crystal & symmetry & system & experimental value & method & remark & result \\
\hline
cubic Ta2WMo & No. 225 & - & - & HSE06 & - & ΔE_f -0.14 eV atom⁻¹ \\
Rb2CaI3Cl & Immm & - & - & LDA & - & effective mass of electrons 0.31 m0 \\
Laves phase CsBi2 & Fd-3m & - & - & PBEsol & - & mean atomic volume 37.3 Å^3/atom \\
tetragonal CdLa3Y2 & No. 123 & - & - & r2SCAN & - & ρ_0λ along c 36.73 10⁻¹⁶ Ω m² \\
orthorhombic Hf2NiSi2 & No. 71 & - & - & HSE06 & - & bulk modulus B 173 GPa \\
tetragonal SrZrSb & No. 139 & - & - & HSE06 & - & electronic density of states near the Fermi level (within about 0.2 eV) 0.682 states/eV per atom; isotropic shear modulus μ (Hill approximation) 31.10 GPa; VRH Young's modulus 76.58 GPa; elastic stiffness coefficient c11 88.37 GPa; elastic stiffness coefficient c12 43.19 GPa; elastic stiffness coefficient c13 28.59 GPa \\
rhombohedral Ge5SSe3Te & No. 160 & - & - & r2SCAN & - & min. optical phonon freq. at Γ (imag. as negative) 34.73 cm⁻¹ \\
tetragonal Ag2YGaSe4 & No. 82 & - & - & PBEsol & without LO-TO splitting & highest phonon wavenumber at q = 0 (without LO–TO splitting) 235 cm⁻¹ \\
L12 NbRh3 & - & biaxially strained by -1.5% in the (110) plane & - & r2SCAN & - & electronic density of states near the Fermi level (within about 0.2 eV) 0.513 states/eV per atom; ⟨v_F⟩ 5.610 10⁵ m/s; energy relative to the unstrained structure 11.92 meV atom⁻¹; mean in-plane normal stress in the tension-positive convention -9.004 GPa \\
triclinic InSe3 & No. 1 & - & - & r²SCAN+D3(BJ) & doubtful & hole conductivity effective mass (directional harmonic mean) 0.940 m0 \\
tetragonal CrCo2Al & No. 139 & - & - & PBEsol & - & mean atomic volume 11.2 Å^3/atom \\
rhombohedral Rb4BeAs2 & No. 166 & at the lattice parameters of Cs4BeAs2 & - & PBEsol & - & min. optical phonon freq. at Γ (imag. as negative) 31.83 cm⁻¹ \\
orthorhombic CrAu5 & No. 65 & biaxially strained by -1.5% in the (001) plane & - & HSE06 & - & mean atomic volume 17.2 Å^3/atom \\
hexagonal AgCu5 & No. 189 & - & - & PBEsol+D3(BJ) & - & ΔE_f 0.07 eV atom⁻¹ \\
orthorhombic BaCaHf2O6 & No. 44 & - & - & MACE-MPA-0 (machine-learned potential) & - & mean atomic volume 14.0 Å^3/atom \\
Zn2Sb & P63/mmc & - & - & HSE06 & - & calculated E_gap 0.00 eV \\
monoclinic Mg2Zn3O5 & No. 8 & - & - & LDA & - & hole conductivity effective mass (directional harmonic mean) 0.679 m0 \\
orthorhombic In3NP2 & No. 44 & - & - & LDA & - & calculated E_gap 0.00 eV \\
Si3MoRu2 & P4/mmm & - & - & SevenNet-0 (machine-learned potential) & - & mean atomic volume 13.0 Å^3/atom \\
Sc2SnC & R-3m & - & - & SevenNet-0 (machine-learned potential) & - & bulk modulus B 86 GPa \\
BaAg2SiSe2Te2 & C2 & - & - & HSE12s & doubtful & calculated lowest direct bandgap 1.437 eV; hole conductivity effective mass (directional harmonic mean) 0.402 m0; isotropic shear modulus μ (Hill approximation) 12.75 GPa; VRH Young's modulus 34.12 GPa; Poisson's ratio from the Hill-averaged bulk and shear moduli 0.338; polycrystalline longitudinal sound velocity 3.052 km s⁻¹ \\
argutite (GeO2) & - & under +1.8% shear between [001] and [100] & unstrained GeO2 (rutile, P42/mnm): optical gap = 5.35 eV (direct-allowed transition) & r2SCAN & doubtful: the cell may not be fully relaxed & calculated lowest direct bandgap 2.508 eV \\
Hg2Zn2Se3S & C2 & - & - & r²SCAN+D3(BJ)-ATM & - & mean atomic volume 24.7 Å^3/atom \\
rhombohedral Zn2Ga3AlO8 & No. 166 & - & - & SevenNet-l3i5 (machine-learned potential) & - & mean atomic volume 10.5 Å^3/atom \\
rhombohedral Mg2Cd2HgTe5 & No. 160 & at 3 gigapascals & - & r²SCAN+rVV10+SOC & - & mean atomic volume 32.0 Å^3/atom \\
CuGaSSe & I212121 & - & - & WC & - & mean atomic volume 20.4 Å^3/atom \\
trigonal Co2AlGe2 & No. 164 & biaxially strained by -1% in the (0001) plane & - & LDA & - & electronic density of states near the Fermi level (within about 0.2 eV) 0.355 states/eV per atom; energy relative to the unstrained structure 2.336 meV atom⁻¹; mean in-plane normal stress in the tension-positive convention -2.785 GPa \\
chalcopyrite CuInTe2 & - & [100] axis strained by -3%, remaining dimensions unchanged & CuInTe2 (chalcopyrite, I-42d): band gap = 0.94 eV (single crystal, 1.1e+17 carriers per cm³, 300 K, p-type, as-grown with slight In excess, optical absorption) & PBEsol & doubtful: the gap is so narrow that the bands may be crossed or inverted & calculated lowest direct bandgap 0.068 eV \\
tetragonal ZnZrN2 & No. 122 & - & - & r2SCAN & - & density ρ 5.608 g/cc; mean distance to the closest neighbouring atom 2.070 Å; lattice constant a 4.713 Å; cell length c 9.846 Å; average Zr-site bond length (4 nearest neighbors) 2.073 Å \\
monoclinic Sn2Ge3Si3 & No. 8 & - & - & r²SCAN+rVV10 & - & calculated E_gap 0.36 eV \\
Ta5Fe & P4/mmm & - & - & LDA & - & magnetization M 0.06 Bohr magnetons per atom \\
tetragonal K2Mg2PSb & No. 99 & - & - & GW (G0W0 from HSE06) & - & calculated lowest direct bandgap 2.455 eV \\